We ran DFT (r2SCAN) on an O vacancy with added H near the interface of amorphous HfO2 on amorphous In3GaZn2O8 (2.9 Å into the amorphous In3GaZn2O8 from interface 1) (remark: one site in one model; the passivant doesn't stay bonded at the defect; its depth differs with its charge; this method missed its lab check) and found that its O-H bond length, charge state +3 is 1.006 Å, its harmonic O–H stretching wavenumber in charge state +3 is 2948 cm^-1 and its harmonic O–D stretching frequency, charge state +3 is 2146 cm^-1. When an O vacancy with added H and OH near the interface of amorphous SiO2 on amorphous InGaZnO4 (model 2) (distance from interface 1 into the amorphous SiO2: 5.7 Å) is calculated with DFT (r2SCAN) (remark: one site in one model; this method missed its lab check), the O-H bond length, charge state 0 is 0.962 Å, the harmonic O–H stretching wavenumber in charge state 0 is 3816 cm^-1, the anharmonic O-H stretch LVM frequency, charge state 0 is 3647 cm^-1, the harmonic O–D stretching frequency, charge state 0 is 2778 cm^-1 and the O-D stretch frequency including anharmonicity, defect charge 0 is 2688 cm^-1. We ran DFT (r2SCAN) on an O vacancy with added 2 H near the interface of amorphous Al2O3 on amorphous InGaZnO4 (6.4 Å into the amorphous InGaZnO4 from interface 1) (remark: one site in one model; the passivant doesn't stay bonded at the defect; its depth differs with its charge; this method missed its lab check) and found that its O-H bond length, charge state +4 is 1.057 Å, its harmonic O–H stretching wavenumber in charge state +4 is 2005 cm^-1, its anharmonic O-H stretch LVM frequency, charge state +4 is 1339 cm^-1, its harmonic O–D stretching frequency, charge state +4 is 1460 cm^-1 and its O-D stretch frequency including anharmonicity, defect charge +4 is 1003 cm^-1. When an O vacancy plus added NH near the interface between amorphous HfO2 and the amorphous In2O3 beneath it (distance from interface 1 into the amorphous HfO2: 2.0 Å) is calculated with DFT (r2SCAN) (remark: one site in one model; the passivant doesn't stay bonded at the defect; this method missed its lab check), the O-H bond length, charge state +4 is 0.970 Å, the harmonic O–H stretching wavenumber in charge state +4 is 3665 cm^-1, the anharmonic O-H stretch LVM frequency, charge state +4 is 3474 cm^-1, the harmonic O–D stretching frequency, charge state +4 is 2668 cm^-1 and the O-D stretch frequency including anharmonicity, defect charge +4 is 2566 cm^-1.